Ag10InSn [C2/m], -1.5% biaxial strain in the (001) plane; PET-OMat-S (machine-learned potential) (remark: without LO-TO splitting); highest zone-center phonon frequency: 152 cm⁻¹
CaMgSe2 [R-3m]; PET-OMAD-S (machine-learned potential) (remark: without LO-TO splitting); highest zone-center phonon frequency: 285 cm⁻¹
Mo2RuIr5Al4 [I4/mmm], -1.6% [100] uniaxial strain; GGA-PBEsol (remark: without LO-TO splitting); highest zone-center phonon frequency: 396 cm⁻¹
Zr2VFe3 [R-3m]; PET-OMat-S (machine-learned potential) (remark: without LO-TO splitting); highest zone-center phonon frequency: 318 cm⁻¹
Ge2Sc2Se5 [R3m]; r²SCAN+rVV10 (remark: without LO-TO splitting); highest zone-center phonon frequency: 294 cm⁻¹
CrF6 [R-3], at 4 GPa; DFT-LDA (remark: without LO-TO splitting); highest zone-center phonon frequency: 718 cm⁻¹
Rb2PdS2 [Immm], +1% uniaxial strain along [100], other dimensions held; r²SCAN (remark: without LO-TO splitting); highest zone-center phonon frequency: 313 cm⁻¹
ordered In0.5Ga0.5BSb2 [Amm2]; HSE (remark: without LO-TO splitting); highest zone-center phonon frequency: 530 cm⁻¹
NaBaTa2O6 [P4/mmm]; HSE (remark: without LO-TO splitting); highest zone-center phonon frequency: 770 cm⁻¹
BaSrB2Se5 [P1]; GGA-PBEsol (remark: without LO-TO splitting); highest zone-center phonon frequency: 798 cm⁻¹
Cd3Hg2Zn2Te7 [R3m]; Stillinger-Weber (force field) (remark: without LO-TO splitting); highest zone-center phonon frequency: 264 cm⁻¹
SrLiAs [P-6m2]; optB88-vdW (remark: without LO-TO splitting); highest zone-center phonon frequency: 406 cm⁻¹